Relaxed structures from a DFT study of Pt on Ge's site at the 90° Shockley partial in Ge (Fd-3m)

They can include metastable forms and reference structures, such as a clean host or a free molecule. Learned potentials proposed many of the starting structures, and made any amorphous part.

The defect in the dipole's cell (Ge575Pt, charge -1, net moment 1 μB), relaxed in r2SCAN:
576
Lattice="19.6782 -19.7375 0.0104 21.9969 19.7375 -0.0297 0 0 16.0607" pbc="T T T"
Ge 20.498 -16.856 0.024
Ge 22.779 -16.02 0.019
Ge 15.727 -13.565 0.022
Ge 22.69 -13.563 0.013
Ge 18.047 -12.737 0.02
Ge 24.968 -12.699 0.008
Ge 11.008 -10.301 0.02
Ge 18.019 -10.269 0.012
Ge 24.94 -10.258 0.003
Ge 20.341 -9.449 0.009
Ge 20.375 -6.986 0.007
Ge 15.731 -6.158 0.004
Ge 22.7 -6.163 0.001
Ge 29.561 -6.215 0.007
Ge 8.61 -6.144 0.013
Ge 29.589 -3.779 0.002
Ge 8.525 -3.668 0.002
Ge 15.835 -3.688 0.003
Ge 22.809 -3.7 0
Ge 3.821 -2.878 0.028
Ge 18.209 -2.877 0
Ge 18.528 -0.424 0.007
Ge 38.217 -0.426 0.03
Ge 1.122 0.415 0.045
Ge 35.496 2.845 0
Ge 7.672 2.917 -0.002
Ge 21.158 2.873 -0.002
Ge 14.359 3.021 0.016
Ge 30.643 3.57 0.031
Ge 23.507 3.701 -0.005
Ge 37.814 3.703 0.007
Ge 16.662 3.767 0.002
Ge 30.659 6.076 0.011
Ge 16.721 6.204 0.005
Ge 23.612 6.163 -0.003
Ge 33.005 6.93 -0.001
Ge 19.026 7.013 -0.002
Ge 25.955 6.972 -0.002
Ge 25.982 9.442 -0.001
Ge 12.156 9.459 -0.016
Ge 19.042 9.463 0.004
Ge 14.455 10.261 0.022
Ge 21.347 10.287 -0.004
Ge 28.316 10.258 0.01
Ge 21.305 12.745 0
Ge 28.287 12.737 -0.001
Ge 16.69 13.568 0.016
Ge 23.612 13.566 -0.004
Ge 23.512 16.026 -0.001
Ge 18.853 16.852 0.018
Ge 36.253 -3.711 0.06
Ge 31.879 -3.011 0.108
Ge 3.489 -0.414 0.089
Ge 7.949 0.449 0.076
Ge 14.423 12.694 0.056
Ge 13.926 0.643 0.275
Ge 32.618 -0.718 0.514
Ge 11.606 0.65 1.307
Pt 34.65 -0.504 1.842
Ge 11.043 3.002 1.843
Ge 12.196 -6.082 1.946
Ge 12.232 -3.577 1.877
Ge 28.902 -0.469 1.929
Ge 24.359 0.404 1.927
Ge 8.713 7.064 1.937
Ge 17.039 -16.858 2.035
Ge 19.333 -16.017 2.032
Ge 19.231 -13.558 2.023
Ge 26.121 -13.53 2
Ge 14.505 -12.791 2.029
Ge 21.533 -12.732 2.018
Ge 14.504 -10.296 2.015
Ge 21.501 -10.274 2.013
Ge 28.372 -10.253 1.98
Ge 16.841 -9.46 2.023
Ge 30.685 -9.498 2
Ge 9.839 -9.438 2.028
Ge 23.804 -9.439 2.012
Ge 30.675 -7.081 2.004
Ge 16.876 -6.98 2.023
Ge 23.835 -6.987 2.008
Ge 9.842 -6.927 2.015
Ge 19.222 -6.167 2.017
Ge 26.145 -6.171 1.998
Ge 5.027 -3.688 2.041
Ge 19.331 -3.7 2.019
Ge 26.244 -3.716 1.997
Ge 21.681 -2.872 2.004
Ge 28.561 -2.923 2.026
Ge 7.35 -2.827 2.047
Ge 14.678 -2.815 1.988
Ge 21.981 -0.418 1.985
Ge 17.495 0.425 2.036
Ge 39.354 0.412 2.015
Ge 4.26 2.885 2.02
Ge 17.722 2.883 2.013
Ge 24.669 2.858 1.987
Ge 34.2 3.528 2.025
Ge 27.067 3.639 1.978
Ge 20.044 3.709 2.007
Ge 6.506 3.766 1.983
Ge 13.273 3.9 1.997
Ge 34.167 6.048 2.008
Ge 27.135 6.122 1.991
Ge 20.146 6.167 2.005
Ge 13.299 6.305 2.009
Ge 29.498 6.914 2.033
Ge 15.608 7.038 2.013
Ge 22.467 6.997 2.003
Ge 29.509 9.421 2.014
Ge 15.608 9.466 2.024
Ge 22.497 9.459 2.005
Ge 17.898 10.293 2.009
Ge 24.819 10.281 2.003
Ge 17.852 12.74 2.012
Ge 24.79 12.748 2.006
Ge 20.143 13.565 2.008
Ge 27.111 13.58 2.007
Ge 20.036 16.015 2.009
Ge 22.318 16.849 2.003
Ge 22.005 19.312 2.007
Ge 32.957 -6.271 2.093
Ge 32.92 -3.846 2.144
Ge 35.128 -2.863 2.091
Ge 15.18 -0.384 2.084
Ge 4.665 0.433 2.096
Ge 31.759 2.723 2.09
Ge 7.08 -0.355 2.201
Ge 31.259 0.279 2.347
Ge 11.741 -0.356 3.611
Ge 35.876 0.266 3.786
Ge 11.128 -2.764 3.912
Ge 27.72 0.37 3.897
Ge 9.886 3.854 3.864
Ge 9.872 6.277 3.921
Ge 20.508 -16.852 4.039
Ge 22.787 -16.012 4.037
Ge 15.73 -13.588 4.028
Ge 22.687 -13.561 4.027
Ge 18.047 -12.749 4.029
Ge 24.975 -12.73 4.018
Ge 11.005 -10.303 4.032
Ge 18.022 -10.282 4.025
Ge 24.936 -10.287 4.015
Ge 20.343 -9.458 4.021
Ge 27.228 -9.469 3.997
Ge 13.334 -9.428 4.013
Ge 20.378 -6.995 4.018
Ge 27.23 -7.043 4.006
Ge 13.35 -6.922 3.989
Ge 29.538 -6.314 4.01
Ge 22.698 -6.164 4.014
Ge 8.679 -6.055 4.034
Ge 15.713 -6.129 4.028
Ge 29.559 -3.911 4.025
Ge 36.307 -3.754 4.037
Ge 22.807 -3.706 4.007
Ge 15.789 -3.647 4.035
Ge 8.666 -3.533 4.027
Ge 3.793 -2.886 4.038
Ge 18.185 -2.861 4.027
Ge 25.131 -2.885 3.998
Ge 3.469 -0.422 4.044
Ge 25.39 -0.43 3.963
Ge 38.25 -0.431 4.02
Ge 1.139 0.421 4.023
Ge 20.88 0.418 4.025
Ge 28.187 2.806 4.019
Ge 35.514 2.75 3.999
Ge 14.295 2.909 3.981
Ge 21.17 2.874 4.01
Ge 7.62 3.016 4.018
Ge 16.608 3.713 4.016
Ge 23.521 3.698 3.995
Ge 37.806 3.679 4.001
Ge 16.699 6.167 4.018
Ge 23.624 6.166 4.002
Ge 33.002 6.927 4.014
Ge 19.007 6.99 4.011
Ge 25.971 6.977 3.996
Ge 12.16 7.073 4.014
Ge 19.032 9.443 4.012
Ge 12.152 9.492 4.019
Ge 26.001 9.458 4.004
Ge 14.464 10.253 4.038
Ge 21.337 10.274 4.014
Ge 28.34 10.293 4.012
Ge 21.298 12.731 4.014
Ge 28.335 12.791 4.008
Ge 16.715 13.539 4.031
Ge 23.602 13.556 4.011
Ge 23.495 16.014 4.01
Ge 18.891 16.846 4.022
Ge 18.506 -0.408 4.082
Ge 14.036 0.447 4.063
Ge 30.635 3.551 4.115
Ge 30.654 6.063 4.07
Ge 14.445 12.677 4.065
Ge 31.788 -3.028 4.175
Ge 8.049 0.627 4.304
Ge 31.282 -0.668 4.688
Ge 10.358 0.64 5.346
Ge 28.952 -0.638 5.729
Ge 34.966 -0.435 5.934
Ge 10.922 2.981 5.873
Ge 17.025 -16.863 6.045
Ge 19.323 -16.025 6.047
Ge 19.226 -13.565 6.04
Ge 26.122 -13.511 6.04
Ge 14.553 -12.743 6.031
Ge 21.529 -12.74 6.037
Ge 14.526 -10.264 6.017
Ge 21.493 -10.283 6.032
Ge 28.385 -10.259 5.999
Ge 23.796 -9.456 6.022
Ge 30.684 -9.46 6.035
Ge 9.835 -9.442 6.039
Ge 16.859 -9.446 6.028
Ge 16.89 -6.976 6.024
Ge 23.817 -7.007 6.023
Ge 30.682 -7.039 6.04
Ge 9.84 -6.936 6.038
Ge 19.232 -6.165 6.024
Ge 26.123 -6.201 6.014
Ge 12.189 -6.089 6.013
Ge 26.184 -3.763 6.015
Ge 5.01 -3.71 6.035
Ge 19.344 -3.703 6.021
Ge 12.218 -3.586 5.988
Ge 28.484 -3.013 5.999
Ge 21.692 -2.871 6.016
Ge 35.184 -2.91 6.044
Ge 7.312 -2.822 6.024
Ge 21.998 -0.419 6.021
Ge 24.338 0.421 5.99
Ge 39.406 0.416 6.001
Ge 4.268 2.899 6.034
Ge 17.708 2.875 6.025
Ge 24.646 2.875 6.011
Ge 13.233 3.743 5.998
Ge 20.04 3.701 6.015
Ge 27.021 3.68 6.003
Ge 34.329 3.653 6.012
Ge 6.518 3.791 6.046
Ge 34.232 6.132 6.014
Ge 13.267 6.188 6.005
Ge 20.143 6.164 6.018
Ge 27.115 6.151 6.014
Ge 8.731 7.046 5.957
Ge 15.574 6.992 6.026
Ge 22.469 6.985 6.012
Ge 29.471 6.954 6.041
Ge 15.592 9.433 6.041
Ge 22.496 9.448 6.017
Ge 29.498 9.446 6.027
Ge 17.893 10.253 6.024
Ge 24.819 10.266 6.014
Ge 17.864 12.696 6.023
Ge 24.784 12.733 6.014
Ge 20.146 13.554 6.026
Ge 27.103 13.561 6.015
Ge 20.053 16.009 6.023
Ge 22.334 16.85 6.024
Ge 22.07 19.322 6.021
Ge 32.982 -6.263 6.083
Ge 32.966 -3.842 6.131
Ge 14.632 -2.813 6.068
Ge 6.8 -0.384 6.132
Ge 4.497 0.431 6.076
Ge 17.325 0.43 6.092
Ge 32.005 2.786 6.117
Ge 14.897 -0.345 6.202
Ge 32.668 0.377 6.39
Ge 10.224 -0.389 7.626
Ge 27.945 0.342 7.822
Ge 10.847 -2.801 7.92
Ge 25.521 -0.431 7.943
Ge 36.05 0.378 7.939
Ge 9.888 3.84 7.914
Ge 15.734 -13.565 8.047
Ge 22.695 -13.558 8.044
Ge 18.052 -12.736 8.049
Ge 24.974 -12.692 8.039
Ge 11.006 -10.297 8.047
Ge 18.02 -10.268 8.043
Ge 24.947 -10.25 8.033
Ge 13.343 -9.454 8.026
Ge 20.342 -9.448 8.039
Ge 27.249 -9.433 8.006
Ge 13.375 -6.965 8.003
Ge 20.374 -6.986 8.038
Ge 27.27 -6.993 8.02
Ge 15.73 -6.158 8.033
Ge 22.698 -6.162 8.031
Ge 29.576 -6.191 8.041
Ge 8.607 -6.141 8.043
Ge 36.319 -3.794 8.027
Ge 8.522 -3.665 8.034
Ge 15.834 -3.688 8.032
Ge 22.803 -3.7 8.03
Ge 29.612 -3.745 8.043
Ge 18.207 -2.877 8.029
Ge 25.134 -2.876 8.018
Ge 18.529 -0.424 8.035
Ge 38.353 -0.432 8.017
Ge 20.865 0.42 8.009
Ge 28.214 2.809 7.973
Ge 35.528 2.815 8.034
Ge 7.671 2.917 8.03
Ge 21.157 2.874 8.027
Ge 14.36 3.019 8.046
Ge 30.63 3.577 8.047
Ge 23.506 3.702 8.021
Ge 37.828 3.706 8.033
Ge 16.663 3.765 8.031
Ge 30.653 6.082 8.034
Ge 16.722 6.202 8.033
Ge 23.611 6.164 8.026
Ge 9.864 6.262 7.966
Ge 33 6.934 8.016
Ge 12.163 7.036 8.008
Ge 19.027 7.01 8.029
Ge 25.954 6.972 8.025
Ge 25.98 9.443 8.028
Ge 12.159 9.456 8.014
Ge 19.045 9.458 8.036
Ge 21.35 10.281 8.028
Ge 28.314 10.259 8.037
Ge 21.312 12.738 8.032
Ge 28.285 12.739 8.029
Ge 16.72 13.51 8.024
Ge 23.617 13.563 8.028
Ge 23.518 16.023 8.03
Ge 18.893 16.835 8.029
Ge 20.507 -16.853 8.057
Ge 22.787 -16.016 8.052
Ge 3.825 -2.878 8.062
Ge 3.508 -0.413 8.131
Ge 1.153 0.419 8.091
Ge 7.943 0.448 8.11
Ge 14.458 10.254 8.051
Ge 14.433 12.685 8.081
Ge 31.924 -2.987 8.166
Ge 13.926 0.642 8.305
Ge 32.495 -0.643 8.668
Ge 11.606 0.648 9.337
Ge 34.79 -0.631 9.75
Ge 12.233 -3.576 9.907
Ge 11.044 3.001 9.873
Ge 26.123 -13.528 10.032
Ge 21.535 -12.731 10.049
Ge 14.499 -10.298 10.043
Ge 21.502 -10.273 10.043
Ge 28.376 -10.25 10.01
Ge 30.69 -9.496 10.028
Ge 23.804 -9.438 10.042
Ge 30.683 -7.077 10.032
Ge 23.833 -6.987 10.038
Ge 9.841 -6.924 10.044
Ge 19.218 -6.168 10.047
Ge 26.143 -6.169 10.028
Ge 12.196 -6.081 9.975
Ge 19.326 -3.7 10.049
Ge 26.236 -3.715 10.026
Ge 21.674 -2.873 10.034
Ge 14.679 -2.814 10.018
Ge 21.97 -0.418 10.013
Ge 28.798 -0.449 9.958
Ge 24.343 0.407 9.956
Ge 39.374 0.421 10.046
Ge 17.723 2.883 10.044
Ge 24.662 2.861 10.017
Ge 34.173 3.531 10.026
Ge 27.057 3.643 10.007
Ge 20.045 3.709 10.039
Ge 6.507 3.767 10.016
Ge 13.273 3.898 10.027
Ge 27.13 6.126 10.021
Ge 34.157 6.053 10.022
Ge 20.146 6.168 10.04
Ge 13.3 6.302 10.039
Ge 15.611 7.033 10.042
Ge 22.468 6.995 10.035
Ge 8.715 7.066 9.968
Ge 29.505 9.426 10.041
Ge 22.496 9.458 10.04
Ge 17.902 10.286 10.044
Ge 24.819 10.279 10.036
Ge 17.86 12.73 10.049
Ge 24.789 12.747 10.041
Ge 20.148 13.558 10.041
Ge 27.111 13.579 10.04
Ge 20.043 16.009 10.039
Ge 22.323 16.847 10.036
Ge 22.02 19.311 10.049
Ge 17.045 -16.853 10.062
Ge 19.338 -16.014 10.064
Ge 19.233 -13.557 10.054
Ge 14.502 -12.795 10.052
Ge 16.838 -9.462 10.052
Ge 9.836 -9.433 10.054
Ge 16.873 -6.982 10.053
Ge 32.971 -6.283 10.124
Ge 5.026 -3.689 10.076
Ge 35.219 -3.017 10.053
Ge 28.548 -2.912 10.058
Ge 7.349 -2.827 10.082
Ge 15.183 -0.383 10.114
Ge 4.666 0.434 10.141
Ge 17.499 0.426 10.066
Ge 31.71 2.759 10.125
Ge 4.262 2.886 10.054
Ge 29.492 6.922 10.057
Ge 15.612 9.459 10.053
Ge 32.954 -3.861 10.176
Ge 7.081 -0.356 10.239
Ge 31.093 0.346 10.386
Ge 11.743 -0.356 11.641
Ge 35.758 0.358 11.843
Ge 11.129 -2.764 11.943
Ge 27.667 0.378 11.948
Ge 9.887 3.853 11.894
Ge 24.973 -12.731 12.049
Ge 24.936 -10.287 12.045
Ge 27.228 -9.469 12.026
Ge 13.333 -9.428 12.042
Ge 20.375 -6.998 12.048
Ge 27.23 -7.042 12.034
Ge 13.35 -6.923 12.018
Ge 29.54 -6.313 12.035
Ge 22.694 -6.166 12.044
Ge 29.566 -3.909 12.042
Ge 22.799 -3.708 12.036
Ge 25.12 -2.885 12.027
Ge 25.352 -0.427 12.002
Ge 38.165 -0.43 11.985
Ge 35.484 2.827 12.007
Ge 14.296 2.909 12.012
Ge 21.17 2.873 12.042
Ge 7.622 3.015 12.049
Ge 16.609 3.713 12.047
Ge 23.521 3.697 12.03
Ge 37.805 3.687 12.027
Ge 23.625 6.166 12.036
Ge 9.873 6.276 11.951
Ge 32.994 6.931 12.037
Ge 19.007 6.993 12.047
Ge 25.971 6.977 12.03
Ge 12.16 7.071 12.043
Ge 12.152 9.488 12.048
Ge 26.001 9.457 12.037
Ge 21.335 10.276 12.049
Ge 28.341 10.291 12.044
Ge 28.335 12.789 12.04
Ge 23.598 13.557 12.047
Ge 23.487 16.015 12.048
Ge 18.886 16.853 12.044
Ge 20.505 -16.853 12.074
Ge 22.785 -16.013 12.07
Ge 15.724 -13.582 12.056
Ge 22.686 -13.562 12.058
Ge 18.044 -12.75 12.058
Ge 11.003 -10.299 12.056
Ge 18.019 -10.283 12.054
Ge 20.34 -9.46 12.051
Ge 8.68 -6.057 12.065
Ge 15.712 -6.129 12.059
Ge 36.315 -3.759 12.101
Ge 15.789 -3.647 12.065
Ge 8.667 -3.535 12.059
Ge 3.788 -2.887 12.075
Ge 18.184 -2.861 12.059
Ge 3.458 -0.423 12.088
Ge 18.507 -0.408 12.115
Ge 1.12 0.42 12.076
Ge 14.039 0.447 12.094
Ge 20.881 0.418 12.061
Ge 28.165 2.811 12.053
Ge 30.641 6.082 12.098
Ge 16.699 6.167 12.05
Ge 19.029 9.449 12.053
Ge 14.467 10.241 12.066
Ge 14.449 12.66 12.097
Ge 21.294 12.735 12.054
Ge 16.712 13.536 12.066
Ge 31.798 -3.022 12.193
Ge 30.606 3.58 12.156
Ge 8.053 0.627 12.338
Ge 31.229 -0.664 12.668
Ge 10.363 0.64 13.377
Ge 28.927 -0.657 13.747
Ge 10.924 2.982 13.903
Ge 14.525 -10.263 14.048
Ge 28.382 -10.262 14.028
Ge 26.117 -6.209 14.042
Ge 12.19 -6.091 14.043
Ge 26.175 -3.772 14.038
Ge 12.22 -3.587 14.018
Ge 28.476 -3.032 14.021
Ge 21.692 -2.873 14.049
Ge 34.875 -0.417 13.956
Ge 24.335 0.42 14.04
Ge 39.273 0.404 14.036
Ge 24.644 2.874 14.048
Ge 13.234 3.745 14.029
Ge 20.041 3.701 14.048
Ge 27.019 3.679 14.047
Ge 34.301 3.679 14.044
Ge 34.221 6.15 14.041
Ge 13.268 6.19 14.036
Ge 27.116 6.151 14.049
Ge 8.73 7.043 13.986
Ge 22.469 6.985 14.045
Ge 24.82 10.266 14.046
Ge 24.784 12.734 14.047
Ge 27.103 13.56 14.046
Ge 17 -16.863 14.078
Ge 19.308 -16.034 14.077
Ge 19.216 -13.571 14.071
Ge 26.12 -13.513 14.071
Ge 14.548 -12.743 14.064
Ge 21.521 -12.746 14.067
Ge 21.487 -10.288 14.062
Ge 23.791 -9.461 14.052
Ge 30.682 -9.465 14.062
Ge 9.838 -9.446 14.071
Ge 16.858 -9.446 14.059
Ge 16.89 -6.976 14.054
Ge 23.812 -7.013 14.052
Ge 30.677 -7.046 14.066
Ge 9.842 -6.939 14.068
Ge 32.978 -6.276 14.104
Ge 19.232 -6.166 14.055
Ge 5.01 -3.711 14.066
Ge 19.344 -3.704 14.052
Ge 35.149 -2.886 14.081
Ge 7.313 -2.824 14.055
Ge 14.633 -2.813 14.099
Ge 21.997 -0.42 14.061
Ge 4.499 0.431 14.109
Ge 17.326 0.431 14.125
Ge 31.982 2.803 14.131
Ge 4.267 2.898 14.065
Ge 17.709 2.875 14.058
Ge 6.518 3.791 14.076
Ge 20.144 6.163 14.051
Ge 15.574 6.993 14.058
Ge 29.471 6.956 14.082
Ge 15.591 9.434 14.076
Ge 22.496 9.448 14.05
Ge 29.498 9.446 14.061
Ge 17.885 10.272 14.063
Ge 17.845 12.723 14.076
Ge 20.132 13.569 14.059
Ge 20.026 16.029 14.069
Ge 22.316 16.856 14.06
Ge 21.989 19.32 14.05
Ge 32.949 -3.861 14.156
Ge 6.802 -0.385 14.164
Ge 14.898 -0.345 14.234
Ge 32.574 0.387 14.36
Ge 10.228 -0.389 15.655
Ge 10.849 -2.802 15.95
Ge 27.987 0.329 15.868
Ge 9.889 3.841 15.944
Ge 27.24 -9.445 16.036
Ge 13.377 -6.966 16.034
Ge 27.259 -7.009 16.049
Ge 25.143 -2.878 16.048
Ge 25.548 -0.435 15.981
Ge 20.864 0.419 16.046
Ge 35.862 0.388 16.037
Ge 28.229 2.801 16.008
Ge 9.864 6.263 15.996
Ge 12.163 7.038 16.038
Ge 13.344 -9.455 16.059
